formula, symmetry, method, V/N [Å3/atom]
AuAlSe2, P3m1, GGA-PBEsol, 24.7